Computed values

Compound; Space group; Theory; Result
rhombohedral lithium cyanate (LiOCN); R3m, rhombohedral; HSE06+D3; "calculated Eg^dir 6.56 eV; density ρ 1.94 g/cm3; energy relative to competing phases 142 meV/atom"
CsBi4F13; I-4; HSE06; calculated Eg^dir 6.69 eV